Simulation summary

[r²SCAN] Mg14CoZn (space group Amm2): NN Mg–Co separation = 2.85 Å, NN Mg–Zn separation = 2.86 Å, shortest Mg–Mg distance = 2.98 Å